Calculated properties

With HISS, we obtain for an O vacancy near the interface of an amorphous SiO2 layer on a MoS2 monolayer (6.5 Å into the amorphous SiO2 from interface 2, at a site bonded to 2 Si) (remark: one site in one model; shallow levels aren't counted) a stable charge state q for all Fermi levels in the gap of the MoS2 monolayer of 0.00 e.

With TASK, we obtain for interstitial H near the interface of amorphous Al2O3 on monolayer MoS2 (6.5 Å into the amorphous Al2O3 from interface 1, bonded to 1 O at charge +1, bonded to 2 Al at charge -1) (remark: one site in one model; shallow levels aren't counted) a stable charge state q for all Fermi levels in the gap of the MoS2 monolayer of 1 e.

With r2SCAN+rVV10, we obtain for an O vacancy near the interface of an amorphous HfO2 layer on a MoS2 monolayer (5.0 Å into the amorphous HfO2 from interface 2, at a site bonded to 3 Hf) (remark: one site in one model; shallow levels aren't counted; the defect moves or rebonds away from this site; a lower structure may be missing) a stable charge state q for all Fermi levels in the gap of the MoS2 monolayer of 2 e.